Calculated properties

Within ωB97M-V//PBE0-D3(BJ), gaseous Fe(triaz)2 (triaz: 1,3-diisopropyltriazenido) is found to have a ground-state spin multiplicity of 5.
Within r²SCAN, a free-standing 2.9 nm thick (110) film of Mo (Im-3m) (13 atomic layers) (remark: not checked against measurements) is found to have an excess energy over the bulk crystal (0 K) of 0.206 eV/atom and an excess energy per nominal surface area (0 K) of 3.05 J/m².
the gas-phase dissociative ionization e⁻ + NHEt → CH2=NH + CH3⁺ + 2 e⁻ (parent molecule: ethylaminyl radical) was studied in CCSD(T)//ωB97X-D3(BJ) (remark: not checked against measurements), where its thermochemical threshold energy at 0 K equals 10.62 eV.
wurtzite AlN with hafnium substituted on 6.25% of cation sites and a compensating cation-vacancy concentration of 2.08% of cation sites ((0001) thin film under -1% biaxial strain, one quasirandom Al<sub>44</sub>Hf<sub>3</sub>N<sub>48</sub> supercell, monodomain state) was studied in GGA-PBEsol (remark: not checked against measurements), where its elastic constant C11 equals 357 GPa, its elastic constant C12 equals 147 GPa, its elastic constant C13 equals 111 GPa, its elastic constant C33 equals 327 GPa and its elastic constant C44 equals 96 GPa.
the gas-phase reaction OCHNCO → NHCO + CO was studied in transition-state theory on ωB97M-V//PBE0-D3(BJ) with Lindemann falloff (remark: this method missed its lab check on main-group rates), where its log10 of the rate constant in s⁻¹ (300 °C, in 100 Pa of N2) equals -7.3.
The reaction SiH4(g) → SiH3* + H* (dissociative adsorption) at the two atoms of one dimer (bare Si and bare Si) on clean Si(001)-2×1 having a lone gallium atom in the subsurface position just under the site (2.36 nm² supercell) was studied in r2SCAN+rVV10, where its zero-point correction to the activation barrier (from the adsorbed state) equals -0.01 eV, its zero-point correction to the transition-state energy (relative to the separated reactants) equals 0.02 eV, its zero-point correction to the adsorption energy before reaction equals 0.04 eV and its zero-point correction to the reaction energy (from the separated reactants to the product) equals 0.06 eV.
The band of the bend of SiH bonded to three C (2 modes per cell) at the reacting site before the step Cl* + H* → HCl(g) (at two neighbouring top atoms (Si-Cl and Si-H)) on otherwise hydrogen-terminated 4H-SiC(0001) surface (1.0 nm² surface cell) was studied in r2SCAN+rVV10 (remark: not checked against measurements; less sure, as it couples to atoms that were held), where its infrared intensity (per cell, field normal to the surface) equals 0.0 km/mol.
Within ωB97M-V//r2SCAN+rVV10, the ligand transfer F* + AlCl(CH3)2 → CH3* + AlFCl(CH3), which hands CH3 to a top Ga atom (originally bonded to 3 F and 2 O; already with 1 CH3 in place of as many F) on fluorinated β-Ga2O3(010), with 11.6 F per nm² (1.37 nm² cell) (remark: not checked against measurements; the ligand ends on another atom; the surface is metastable, as it has a lower form) is found to have a reaction energy (from the separated reactants to the separated products) of -1.30 eV.
Within GGA-PBEsol, wurtzite Al0.75Sc0.25N with Hf on 6.25% of the cation sites and compensating vacancies on 2.08% of the cation sites (stress-free, one quasi-random Al32Sc12Hf3N48 cell, single domain) (remark: not checked against measurements) is found to have an elastic constant C11 of 288 GPa, an elastic constant C12 of 151 GPa, an elastic constant C13 of 127 GPa, an elastic constant C33 of 192 GPa and an elastic constant C44 of 101 GPa.
Within transition-state theory on optB88-vdW//r2SCAN+rVV10, the reaction [C6H4N3]* + Mo(CO)6 → [C6H4N3]Mo(CO)5* + CO at a full inhibitor layer of benzotriazole (bound by benzotriazole + NH2* → C6H4N3* + NH3; 3.4 per nm²) on amorphous Si<sub>3</sub>N<sub>4</sub> with 4.3 NH<sub>2</sub> and 4.3 NH per 100 Å² of surface (1.16 nm² supercell, gas pressure 10 Pa) (remark: not checked against measurements; its edge-sharing tetrahedra may be unusually reactive; one patch of a glass that a learned potential made; other bonds change too; the slab has a lower form; with estimated vibrations) is found to have a log10 of the net rate per site in s⁻¹, ignoring competing reactions (150 °C) of -11.9, a log10 of the net rate per site in s⁻¹, ignoring competing reactions (250 °C) of -9.7 and a log10 of the net rate per site in s⁻¹, ignoring competing reactions (350 °C) of -8.2.
Within r²SCAN, interstitial Ca in amorphous SiO<sub>2</sub> (charge state +2, averaged over the lowest-energy site in each cell) (remark: this method missed its lab check; a learned potential made the glass) is found to have a distance from Ca to its nearest atom of 2.41 Å.
Within RPBE//rev-vdW-DF2, the reaction MoH2Cp2* → MoH2(cyclo[CCHCHCHCH])(Cp)* + H* on Si-terminated Mo3Si(110) (remark: the reactant is unbound in this method, so this means little) is found to have an activation barrier from the adsorbed reactant of 0.29 eV.
Within HSE06-D3(BJ)//r2SCAN+rVV10 with a CCSD(T) cluster correction, the etch step (*O)Si(OH)3 + H2O(g) → *OH + Si(OH)4(g) (H2O breaking the last Si-O back bond; once the site has reacted with 2 H2O) on α-cristobalite SiO2(101) with 4.9 single silanols per nm² (1.63 nm² cell) (remark: r2SCAN+rVV10 missed its lab check on barriers; a higher saddle may lie on the way) is found to have an activation barrier (from the adsorbed state) of 1.85 eV, a transition-state energy (relative to the separated reactants) of 1.12 eV and a reverse barrier (from the adsorbed products) of 1.37 eV.
gaseous CuCp (name: (cyclopentadienyl)copper) was studied in binary-encounter-Bethe (BEB) theory on Hartree-Fock orbitals with an ωB97M-V threshold (remark: not checked against measurements; Hartree-Fock's electronic state may differ from DFT's), where its total electron-impact ionization cross section at 8 eV equals 0.126 Å², its total electron-impact ionization cross section at 10 eV equals 0.941 Å², its total electron-impact ionization cross section at 12 eV equals 1.68 Å², its total electron-impact ionization cross section at 15 eV equals 2.82 Å², its total electron-impact ionization cross section at 20 eV equals 5.09 Å² and its total electron-impact ionization cross section at 30 eV equals 8.71 Å².
Within ωB97M-V//ωB97X-D3(BJ), the gas-phase dissociation InMe2(SiMe3)⁺ → InMe2 + SiMe3⁺ (remark: not checked against measurements) is found to have a dissociation energy at 0 K of 1.49 eV.
near-interfacial V_O in an amorphous Al<sub>2</sub>O<sub>3</sub>/InGaZn<sub>4</sub>O<sub>7</sub> bilayer, both layers amorphous (2.1 Å into the amorphous Al2O3 from interface 2, total charge +2, reaction: H in the O vacancy + H on a nearby anion → the vacancy + H2) was studied in HSE06 + transition-state theory with a kT/h prefactor (remark: one path at one site in one model; the products have a lower arrangement; not checked against measurements), where its log10 of the zero-point-corrected reverse rate per second (at 125 °C) equals 9.7 and its log10 of the zero-point-corrected reverse rate per second (at 400 °C) equals 11.2.
A free-standing 0.41 nm thick (111) film of NiAl (Pm-3m) (5 atomic layers, both faces Al-terminated, 300 K, current along [10-1]) was studied in r²SCAN (remark: not checked against measurements), where its ballistic conductance per width equals 4.71 G₀/nm, its ballistic conductance per cross-sectional area equals 0.883 ×10¹⁵ S/m², its ratio to the bulk's ballistic conductance per area equals 0.859 and its ratio to the bulk's conductivity (at the same constant relaxation time) equals 0.879.
Within LAK on r2SCAN geometries, an O atom (neighbours In at 2.09 Å (which has 4 O), In at 2.11 Å (5 O), Zn at 2.16 Å (4 O), In at 2.25 Å (6 O); 3.73 Å from the defect) at an O vacancy holding one H (charge 0; as H on metal; the missing O was bonded to 1 In and 2 Zn; nearest metals Zn at 1.8 Å, Zn at 1.8 Å, In at 2.6 Å, Ga at 3.3 Å and Ga at 3.7 Å) in amorphous In-Ga-Zn oxide (In:Ga:Zn = 1:2:1) (remark: not checked against measurements; a learned potential made the glass; this form is never the stable one in HSE06) is found to have an isotropic ¹⁷O hyperfine coupling of -59.6 MHz, a principal ¹⁷O hyperfine value (smallest in size) of -47.4 MHz, a principal ¹⁷O hyperfine value (middle in size) of -47.7 MHz and a principal ¹⁷O hyperfine value (largest in size) of -83.6 MHz.
Within rev-vdW-DF2 with HSE06 band edges, Cr on B's site in zinc-blende BP (F-43m) (with the pure elements as reservoirs) (remark: not checked against measurements) is found to have a formation energy with Fermi level in mid gap of 3.90 eV and a most stable charge with Fermi level in mid gap of 1 e.
WAlB MAB phase (Fuchs–Sondheimer p = 0, no grain-boundary scattering, averaged over orientations) was studied in RPBE + a Boltzmann size-effect model (remark: not checked against measurements; its bulk resistivity comes from a calculation that missed its lab check), where its thin-film resistivity at 295 K (5 nm thick) equals 64.6 μΩ cm, its thin-film resistivity at 295 K (10 nm thick) equals 48.8 μΩ cm, its thin-film resistivity at 295 K (20 nm thick) equals 40.2 μΩ cm and its thin-film resistivity at 295 K (50 nm thick) equals 35.1 μΩ cm.
the monoclinic P21/c polymorph of ZrO<sub>2</sub> doped with aluminum (6.25% of metal sites, each cation plane normal to the polar phase's b axis filled before the adjacent one is started) and compensated by oxygen vacancies (1.56% of oxygen sites) (fully relaxed Zr<sub>30</sub>Al<sub>2</sub>O<sub>63</sub> supercell) was studied in HSE (remark: not checked against measurements), where its shortest edge of the pseudocubic cell equals 5.133 Å, its middle edge of the pseudocubic cell equals 5.168 Å and its longest edge of the pseudocubic cell equals 5.329 Å.
the dissociation of gaseous ScOBr⁺ into ScO and Br⁺ was studied in ωB97M-V//ωB97X-D3(BJ) (remark: not checked against measurements), where its dissociation energy at 0 K equals 6.37 eV.
Within r²SCAN, a Ga atom (neighbours O at 1.90, 1.90, 1.90 and 1.99 Å; nearest metal Zn at 2.85 Å; 1.7 Å from the defect) with the most spin in its sphere at an O vacancy (charge +1; the missing O was bonded to 2 Ga and 1 Zn; nearest metals Zn at 1.6 Å, Ga at 1.7 Å, Ga at 3.1 Å, Ga at 3.3 Å and Ga at 3.3 Å) in amorphous Ga-Zn oxide (Ga:Zn = 2:1) (remark: a learned potential made the glass; this form is never the stable one in HSE06) is found to have a net s spin on the atom (in its PAW sphere) of 0.069 electrons, a net p spin on the atom (in its PAW sphere) of 0.072 electrons and a net d spin on the atom (in its PAW sphere) of 0.016 electrons.
An In atom (neighbours O at 2.11, 2.15, 2.16, 2.16 and 2.26 Å; nearest metal Zn at 3.06 Å; 4.22 Å from the defect) at interstitial H (charge 0; as H on metal; nearest metals Zn at 1.8 Å, Zn at 1.8 Å, Zn at 2.4 Å, Zn at 3.0 Å and Zn at 3.1 Å) in amorphous In-Zn oxide (In:Zn = 1:3) was studied in HSE06 on r2SCAN geometries (remark: a learned potential made the glass; the structure isn't a minimum in HSE06; this method's Ga and In couplings were 30 to 70% too small in two measured radicals; the isotropic part lacks core polarization; this form is never the stable one in HSE06), where its isotropic ¹¹⁵In hyperfine coupling equals -51.2 MHz, its principal ¹¹⁵In hyperfine value (smallest in size) equals -48.1 MHz, its principal ¹¹⁵In hyperfine value (middle in size) equals -52.6 MHz and its principal ¹¹⁵In hyperfine value (largest in size) equals -52.9 MHz.
Within transition-state theory on rev-vdW-DF2//r2SCAN+rVV10, methoxo(methyl)bis(methylcyclopentadienyl)hafnium adsorbed on a full inhibitor layer of 3-hexyne (bound by hexyne → C6H9* + ½ H2; 2.7 per nm²) on Cu(111) (clean surface) (1.48 nm² supercell, gas pressure 10 Pa) (remark: not checked against measurements; with estimated vibrations) is found to have a log10 of the equilibrium fractional coverage by the intact molecule, ignoring reactions (250 °C) of -9.8.
Within PBEsol at r2SCAN's lattice, the Te-O pair (Te<sub>Si</sub>–O<sub>i</sub>) in c-Si (q = +1, point group Cs) is found to have a mean distance from O to 2 Si neighbours (for the defect's O, 64-site cell, one k-point) of 1.633 Å.
the gas-phase reaction SiH3(NiPr2) + HF → SiH2F(NiPr2) + H2 was studied in ωB97M(2)//PBE0-D3(BJ), where its reaction enthalpy at 298 K equals -144.6 kJ/mol.
water attack facilitated by H<sub>3</sub>PO<sub>4</sub>(aq) on the SiN_x model cluster Si(NH<sub>2</sub>)<sub>2</sub>(OH)-NHSiH<sub>3</sub> with rupture of the Si–N bond (explicit solvation by 3 further H2O, 1 mol dm⁻³ etchant, by an associative mechanism) was studied in ωB97M-V/C-PCM//B3LYP-D4 (remark: this method missed its lab check; the vibrations don't confirm a saddle), where its Gibbs energy of the first transition state relative to the separated reactants (Si-O forms, 25 °C) equals 24.2 kJ/mol.
The reaction O-H* + HfCl4 → O-HfCl3* + HCl (first ligand exchange) on hydroxylated bixbyite Y<sub>2</sub>O<sub>3</sub>(111) surface with a bridging OH density of 3.1 nm⁻² (1.94 nm² supercell) was studied in r2SCAN+rVV10 (remark: the saddle may be that of another motion), where its zero-point correction to the activation barrier (from the adsorbed state) equals -0.12 eV and its zero-point correction to the transition-state energy (relative to the separated reactants) equals -0.07 eV.
Within rev-vdW-DF2, the reaction Rh(EtCp)(cod)* → Rh(cyclo[C(CHCH3)CHCHCHCH])(cod)* + H* on Rh(111) precovered with 1.3 (EtCp) per nm² (1.57 nm² cell, cod: 1,5-cyclooctadiene) (remark: this method missed its lab check on clean surfaces' barriers; any barrier to entering the layer is left out) is found to have an energy of the transition state relative to the gas-phase reactant of -0.87 eV.
H_i defect in amorphous Ga-Zn oxide, cation ratio Ga:Zn = 1:2 (OH species in charge state -1, O–Ga bond length 1.92 Å, O–Zn bond length 1.98 Å, nonbonded H···O 2.31 Å to the next O) was studied in r²SCAN (remark: a learned potential made the glass; this method's wavenumbers just missed their lab check), where its harmonic O-H stretch wavenumber equals 3678 cm-1, its O-H bond length equals 0.969 Å and its Bader charge of H equals 0.58 e.
fluorine loss from adsorbed SiH<sub>3</sub>F (SiH<sub>3</sub>F* → SiH<sub>3</sub>* + F*) on the Mo/Si-terminated (110) slab of tetragonal MoSi<sub>2</sub> was studied in optB88-vdW//rev-vdW-DF2 (remark: not checked against measurements), where its reaction energy (each species adsorbed separately) equals 0.29 eV.